r2SCAN+U gives LiSrVF6 (P-31c) an energy of formation of -3.56 eV/atom.
r²SCAN predicts that LuFe6Ge6 (P6/mmm) has a colour CIELAB (L*) of 76, a colour CIELAB (a*) of -1, a colour CIELAB (b*) of 4 and a colour CIELAB (C*) of 4.